Q: What does HISS give for a C dangling bond (backed by three Si) near the interface of SiO2 on the polar faces of 4H-SiC (0.8 Å into the 4H-SiC from interface 2, the C face, (000-1), of 4H-SiC against SiO2, total charge 0, reaction: C-H + HF → C-F + H2) (remark: one path at one site in one model; not checked against measurements)?
A: The forward reaction barrier is 5.39 eV, the activation energy for the reverse reaction, Ea,r is 3.09 eV and the energy of reaction (final minus initial state) is 2.30 eV.

Task: estimate the DFT (r2SCAN) result for a regular Si-O bond near the interface of HfO2/SiO2 on a Si0.75Ge0.25(001) layer strained to Si (0.5 Å into the amorphous SiO2 from interface 1, the upper (001) face of Si0.75Ge0.25 against SiO2, total charge 0, reaction: Si-O + HCl → Si-Cl + H-O) (remark: one path at one site in one model; not checked against measurements).
Answer: forward reaction barrier 0.71 eV, activation energy for the reverse reaction, Ea,r 0.65 eV and energy of reaction (final minus initial state) 0.06 eV

Q: What does HISS give for an O vacancy near the interface of SiO2 on Si(110) (2.6 Å into the amorphous SiO2 from interface 1, total charge 0, reaction: Si-Si + a free H atom → Si• + H-Si, or a bridge of H) (remark: one path at one site in one model; not checked against measurements)?
A: The forward reaction barrier is 1.79 eV, the activation energy for the reverse reaction, Ea,r is 2.99 eV and the energy of reaction (final minus initial state) is -1.20 eV.

Task: estimate the r2SCAN+rVV10 result for a Ge dangling bond back-bonded to three O atoms near the GeO2/Ge(001) interface (3.7 Å into the amorphous GeO2 from interface 2, total charge 0, reaction: Ge-Cl + H2O → Ge-OH + HCl) (remark: one path at one site in one model; an end point may not be fully relaxed; not checked against measurements).
Answer: forward reaction barrier 0.65 eV, activation energy for the reverse reaction, Ea,r 0.90 eV and energy of reaction (final minus initial state) -0.25 eV

Task: estimate the r2SCAN+rVV10 result for the •Si≡Si3 defect near the HfO2/Si(001) interface (0.6 Å into the Si from interface 1, the upper (001) face of Si against HfO2, total charge 0, reaction: Si-H + NH3 → Si-NH2 + H2) (remark: one path at one site in one model; the bonds that change differ from those named; not checked against measurements).
Answer: forward reaction barrier 0.34 eV, activation energy for the reverse reaction, Ea,r 0.52 eV and energy of reaction (final minus initial state) -0.18 eV